{"formula": "Au2HgGeS3Se", "sg": "Cm", "xc": "GGA-PBEsol", "formation energy [eV/atom]": -0.12}